defect chalcopyrite ZnGa2Se4 (space group I-4), at 600 K / r2SCAN / κL along a in a single 100 nm grain: 2.3 W/(m K) / intragranular κ_lat along the b axis (grain size 100 nm): 2.3 W/(m K) / phonon thermal conductivity in the c direction inside one 100 nm grain: 3.0 W/(m K)
Ga2ZrI6 (space group No. 148), temperature: 300 K / r2SCAN+rVV10 / κL along a in a single 100 nm grain: 0.56 W/(m K) / intragranular κ_lat along the b axis (grain size 100 nm): 0.56 W/(m K) / phonon thermal conductivity in the c direction inside one 100 nm grain: 0.23 W/(m K)
Tl2SiS3 (space group P-1), at 300 K / r2SCAN+rVV10 / κL along a in a single 100 nm grain: 0.39 W/(m K) / intragranular κ_lat along the b axis (grain size 100 nm): 0.41 W/(m K) / phonon thermal conductivity in the c direction inside one 100 nm grain: 0.44 W/(m K)
Ga2AlCrO6 (space group No. 146), temperature: 300 K / r2SCAN+U / κL along a in a single 100 nm grain: 8.1 W/(m K) / intragranular κ_lat along the b axis (grain size 100 nm): 8.1 W/(m K) / phonon thermal conductivity in the c direction inside one 100 nm grain: 8.6 W/(m K)